First-principles data

Within r²SCAN+rVV10//rev-vdW-DF2, the reaction Ru(Me-amd)2(CO)2* → Ru(Me-amd)2(CO)* + CO* on Ru(10-15) precovered with 10.6 B per nm² (1.69 nm² cell, Me-amd: N,N'-dimethylacetamidinate) (remark: the same calculation in rev-vdW-DF2 missed its lab check on clean surfaces' barriers; the barrier may be far too high, as the path may not begin at the reactant's lowest pose; the saddle has no imaginary mode on a rigid slab; the surface itself rearranges; the search may have missed a lower arrangement of the layer) is found to have an apparent activation energy relative to the gas-phase reactant of -3.41 eV.

Within RPBE//rev-vdW-DF2, the reaction CH3CH2OH* → CH3CH2O* + H* on Rh(111) precovered with 1.9 acac per nm² (1.57 nm² cell, acac: acetylacetonate) (remark: the barrier may be too high, as the path starts above the reactants' lowest state; any barrier to entering the layer is left out) is found to have an apparent activation energy relative to the gas-phase reactant of 1.38 eV.

the reaction SiH(CH3)3* → Si(CH3)3* + H* on Mo(110) precovered with 5.3 I per nm² (1.12 nm² cell) was studied in RPBE//rev-vdW-DF2 (remark: any barrier to entering the layer is left out), where its apparent activation energy relative to the gas-phase reactant equals 1.92 eV.

Within rev-vdW-DF2, the reaction Pt(CH3)2(CO)2* → Pt(CH3)(CO)2* + CH3* on Si-terminated PtSi(011) (axes b < a < c) precovered with 17.7 Pt per nm² (1.58 nm² of surface per periodic cell) (remark: this method missed its lab check on clean surfaces' barriers) is found to have an apparent activation energy relative to the gas-phase reactant of -1.99 eV.

Within rev-vdW-DF2, the dissociation of adsorbed MoOCl4 into adsorbed MoOCl3 and Cl on the O-covered, Si-terminated Mo3Si(110) surface (14.8 O nm⁻²) (1.35 nm² of surface per periodic cell) (remark: this method missed its lab check on clean surfaces' barriers; the layer has a lower arrangement that the search missed; the surface itself rearranges; the layer rearranges into a higher form than its reference, and a lower one may exist; any barrier to entering the layer is left out) is found to have an apparent activation energy relative to the gas-phase reactant of 0.17 eV.

Within rev-vdW-DF2, the reaction Ir(cod)(Cp)* → Ir(cod)* + (Cp)* on Ir(111) precovered with 7.4 O per nm² (1.61 nm² cell, cod: 1,5-cyclooctadiene) (remark: this method missed its lab check on clean surfaces' barriers; any barrier to entering the layer is left out; DFT didn't follow the whole path) is found to have an apparent activation energy relative to the gas-phase reactant of 0.28 eV.

Within rev-vdW-DF2, the reaction Al(C2H5)3* → Al(C2H5)2* + C2H5* on Al-terminated θ-CuAl2(001) precovered with 2.2 Me-amd per nm² (1.83 nm² cell, Me-amd: N,N'-dimethylacetamidinate) (remark: this method missed its lab check on clean surfaces' barriers; the layer has a lower arrangement that the search missed; the barrier may be too high, as the path starts above the reactants' lowest state; the saddle has no imaginary mode on a rigid slab; the layer rearranges into a higher form than its reference, and a lower one may exist) is found to have an apparent activation energy relative to the gas-phase reactant of -0.65 eV.

the reaction SiHCl3* → SiCl3* + H* on Co/Si-terminated CoSi(100) precovered with 8.5 Cl per nm² (1.17 nm² cell) was studied in r²SCAN+rVV10//rev-vdW-DF2 (remark: the same calculation in rev-vdW-DF2 missed its lab check on clean surfaces' barriers; the layer rearranges into a higher form than its reference, and a lower one may exist; any barrier to entering the layer is left out; the slab's lower magnetic state isn't used), where its apparent activation energy relative to the gas-phase reactant equals 1.48 eV.

the breakup of surface-bound SiH3I into an adsorbed SiH2I fragment and one hydrogen adatom on the scandium/silicon-terminated (010) face of ScSi (c the shortest axis, b the longest) was studied in rev-vdW-DF2 (remark: this method missed its lab check; the path may rise further; the barrier may be far too high, as the path may not begin at the reactant's lowest pose; it probably has a faster way to split; only an estimate, as no saddle converged), where its apparent activation energy relative to the gas-phase reactant equals -0.69 eV.

the reaction NiCp(NO)* → Ni(cyclo[CCHCHCHCH])(NO)* + H* on Al/Ni-terminated NiAl(110) precovered with 3.0 (Cp) per nm² (1.64 nm² of surface per periodic cell) was studied in RPBE//rev-vdW-DF2 (remark: any barrier to entering the layer is left out), where its apparent activation energy relative to the gas-phase reactant equals 2.51 eV.

the IrF6* → IrF5* + F* elementary reaction on Si-terminated IrSi ((011) facet, axes b < a < c) with an I precoverage of 7.6 per nm² (1.57 nm² of surface per periodic cell) was studied in rev-vdW-DF2 (remark: this method missed its lab check on clean surfaces' barriers; the layer rearranges into a higher form than its reference, and a lower one may exist; any barrier to entering the layer is left out), where its apparent activation energy relative to the gas-phase reactant equals -2.22 eV.

Within RPBE//rev-vdW-DF2, the dissociation of adsorbed SiCl4 into adsorbed SiCl3 and Cl on the Nb-covered, Si-terminated NbSi2(10-12) surface (16.9 Nb nm⁻²) (1.53 nm² of surface per periodic cell) (remark: the surface itself rearranges; the layer rearranges into a lower form than its reference; the layer is metastable; only an estimate, as no saddle converged; a reactant or product has no intact minimum) is found to have an apparent activation energy relative to the gas-phase reactant of 0.04 eV and a ΔE_a,app (covered − clean), with gas-phase reference states of -0.94 eV.

Within r²SCAN+rVV10//rev-vdW-DF2, the reaction AlH(CH3)2* → Al(CH3)2* + H* on Al/Ir-terminated IrAl(110) precovered with 9.8 F per nm² (1.02 nm² cell) (remark: the same calculation in rev-vdW-DF2 missed its lab check on clean surfaces' barriers; the layer has a lower arrangement that the search missed; the saddle has no imaginary mode on a rigid slab; the surface itself rearranges; the layer rearranges into a higher form than its reference, and a lower one may exist; the search may have missed a lower arrangement of the layer; may include a further rebuilding of the surface) is found to have an apparent activation energy relative to the gas-phase reactant of -4.32 eV.

Within RPBE//rev-vdW-DF2, Co(CH2CHCH2)(CO)3_ad → Co(CO)3_ad + CH2CHCH2_ad on H-precovered CoSi2(111) (Si-term., 8.1 H_ad/nm²) (1.49 nm² of surface per periodic cell) (remark: the layer has a lower arrangement that the search missed; a lower path may have been missed; any barrier to entering the layer is left out) is found to have an apparent activation energy relative to the gas-phase reactant of 0.72 eV.

Within rev-vdW-DF2, the reaction Ni(iPr-amd)2* → Ni(CH3CH(CH3)NC(CH2)NCH(CH3)CH3)(iPr-amd)* + H* on Ni/Si-terminated NiSi(111) precovered with 3.9 CH3 per nm² (1.54 nm² cell, iPr-amd: N,N'-diisopropylacetamidinate) (remark: this method missed its lab check on clean surfaces' barriers; the surface itself rearranges; the layer rearranges into a higher form than its reference, and a lower one may exist) is found to have an apparent activation energy relative to the gas-phase reactant of 0.40 eV.

Within optB88-vdW//rev-vdW-DF2, the reaction Ti(CH3)2Cp2* → Ti(CH2)(CH3)Cp2* + H* on Si-terminated C54-TiSi2(111) precovered with 13.2 H per nm² (1.82 nm² cell) (remark: the same calculation in rev-vdW-DF2 missed its lab check on clean surfaces' barriers; the layer has a lower arrangement that the search missed; the barrier may be too high, as the path starts above the reactants' lowest state; the surface itself rearranges; counts from the reactant's rearranged layer; the top may be too high, as its layer is in a higher form than the reactant's; the search may have missed a lower arrangement of the layer; may include a further rebuilding of the surface; only an estimate, as no saddle converged) is found to have an apparent activation energy relative to the gas-phase reactant of 1.37 eV and a ΔE_a,app (covered − clean), with gas-phase reference states of 1.55 eV.

the reaction Ni(CH2CHCH2)(Cp)* → Ni(CH2CHCH2)* + (Cp)* on Ni-terminated δ-Ni2Si(100) (axes b < a < c) precovered with 22.9 Ni per nm² (1.05 nm² of surface per periodic cell) was studied in rev-vdW-DF2 (remark: this method missed its lab check on clean surfaces' barriers; the program warned about an electronic state), where its apparent activation energy relative to the gas-phase reactant equals -3.71 eV.

the surface reaction SiH4_ad → SiH3_ad + H_ad on Si-terminated WSi2(112) (tetragonal phase) in the presence of 18.5 coadsorbed W per nm² (1.24 nm² of surface per periodic cell) was studied in rev-vdW-DF2 (remark: this method missed its lab check on clean surfaces' barriers; the surface itself rearranges; the layer rearranges into a higher form than its reference, and a lower one may exist; the layer is metastable; only an estimate, as no saddle converged), where its apparent activation energy relative to the gas-phase reactant equals -2.36 eV.

the reaction H2* → 2 H* on Al-terminated γ-TiAl(110) precovered with 13.9 N per nm² (1.37 nm² of surface per periodic cell) was studied in optB88-vdW//rev-vdW-DF2 (remark: the same calculation in rev-vdW-DF2 missed its lab check on clean surfaces' barriers; the layer has a lower arrangement that the search missed; the surface itself rearranges; counts from the reactant's rearranged layer; the top may be too high, as its layer is in a higher form than the reactant's; may include a further rebuilding of the surface; a lower path may have been missed), where its apparent activation energy relative to the gas-phase reactant equals 0.33 eV.

Within rev-vdW-DF2, the reaction Si3H8* → SiH3SiHSiH3* + H* on Si-terminated TaSi2(10-12) precovered with 7.9 Br per nm² (1.53 nm² cell) (remark: this method missed its lab check on clean surfaces' barriers; the layer has a lower arrangement that the search missed; the surface itself rearranges; the layer rearranges into a higher form than its reference, and a lower one may exist; may include a further rebuilding of the surface; only an estimate, as no saddle converged) is found to have an apparent activation energy relative to the gas-phase reactant of 1.41 eV.

Within optB88-vdW//rev-vdW-DF2, the reaction Sc(Me-amd)Cp2* → ScCp2* + Me-amd* on Al/Sc-terminated Al3Sc(111) precovered with 10.3 Sc per nm² (2.03 nm² cell, Me-amd: N,N'-dimethylacetamidinate) (remark: the same calculation in rev-vdW-DF2 missed its lab check on clean surfaces' barriers; the barrier may be far too high, as the path may not begin at the reactant's lowest pose) is found to have an apparent activation energy relative to the gas-phase reactant of -3.14 eV.

the reaction H2* → 2 H* on Al-terminated Al3Ti(110) precovered with 8.6 I per nm² (1.4 nm² of surface per periodic cell) was studied in RPBE//rev-vdW-DF2 (remark: the layer has a lower arrangement that the search missed; the surface itself rearranges; counts from the reactant's rearranged layer; the top may be too high, as its layer is in a higher form than the reactant's; the search may have missed a lower arrangement of the layer; may include a further rebuilding of the surface; a lower path may have been missed; DFT didn't follow the whole path), where its apparent activation energy relative to the gas-phase reactant equals 1.68 eV.

Within RPBE//rev-vdW-DF2, the decomposition of adsorbed SiCl3N(CH3)2 to adsorbed SiCl2N(CH3)2 and adsorbed Cl on silicon-terminated HfSi(210) (indexed with b < c < a) is found to have an apparent activation energy relative to the gas-phase reactant of 0.67 eV.

the surface reaction SiCl4(a) → SiCl3(a) + Cl(a) on the Si termination of tetragonal MoSi2(112) in the presence of 8.1 preadsorbed Cl atoms per nm² (1.24 nm² of surface per periodic cell) was studied in r²SCAN+rVV10//rev-vdW-DF2 (remark: the same calculation in rev-vdW-DF2 missed its lab check on clean surfaces' barriers; the layer has a lower arrangement that the search missed; the saddle has no imaginary mode on a rigid slab; the surface itself rearranges; the layer rearranges into a higher form than its reference, and a lower one may exist; may include a further rebuilding of the surface; the saddle is mainly another motion than the bond's breaking), where its apparent activation energy relative to the gas-phase reactant equals 2.37 eV and its ΔE_a,app (covered − clean), with gas-phase reference states equals 1.85 eV.